YCo2P2 [P4/nmm] | r2SCAN | interband ε_2 at 0.5 eV: 41 | interband ε_2 at 0.75 eV: 29 | interband ε_2 at 1 eV: 19 | interband ε_2 at 1.25 eV: 18 | interband ε_2 at 1.5 eV: 17 | interband ε_2 at 2 eV: 15
CrFe3Rh4 [No. 123] | r2SCAN | total magnetic moment per atom: 1.68 μ_B/atom
Zr6RuRh5 [No. 65] | r2SCAN | V_zz(Ru): -1.10 ×10²¹ V/m² | EFG asymmetry parameter η at the Ru site: 0.07 | magnitude of the Ru quadrupole coupling constant: 12.2 MHz | highest ν_NQR(Ru): 3.65 MHz
ReBr2Cl2 [No. 12] | r2SCAN+rVV10 | hull distance: 0.0 meV atom⁻¹ | atomization energy per atom: 3.37 eV/atom | calculated density: 5.63 g/cm^3 | formation energy per atom including spin-orbit coupling: -0.634 eV/atom
Na2Zn(PO4)(OH) [No. 14] | r2SCAN | magnitude of the H quadrupole coupling constant: 0.237 MHz | highest ν_NQR(H): 0.182 MHz | V_zz(P): -2.81 ×10²¹ V/m² | EFG asymmetry parameter η at the P site: 0.71
CrOF [No. 14] | r2SCAN+U | AFM–PM transition temperature T_N: 41 K | magnetic transition temperature (MFA): 101 K | Curie–Weiss temperature: -75 K | bandwidth of the spin-wave dispersion: 20 meV | maximum magnon velocity: 5.4 km s⁻¹ | minimum spin-wave velocity: 0.41 km s⁻¹
Ag2InAl2 [No. 127] | r2SCAN | ΔH_f: 0.07 eV/atom
Ba2SrRuO6 [No. 225] | r2SCAN | DOS at E_F: 0.64 per eV per atom
LiFeMoO4Cl [P21/m] | r2SCAN+U | single-crystal elastic constant C44: 16.1 GPa | single-crystal elastic constant C55: 21.5 GPa | single-crystal elastic constant C66: 22.2 GPa | single-crystal elastic constant C15: 3.0 GPa | single-crystal elastic constant C25: 6.9 GPa | single-crystal elastic constant C35: 4.9 GPa
Y2Pd3AuSn4 [No. 115] | r2SCAN | real permittivity ε′ at 633 nm: -4.3 | optical dielectric constant (imaginary part, 633 nm): 13
CuNi2SbO6 [No. 1] | r2SCAN+U | avg. spin mag. moment per Cu (own + induced): 0.80 μ_B
CsNaSb [I4/mmm] | r2SCAN+SOC | valence-band spin-splitting energy: 0.00 meV | valence-band spin-splitting strength α_v: 0.00 eV Å | magnitude of the conduction-band spin splitting: 0.00 meV | conduction band spin splitting parameter α_c: 0.00 eV Å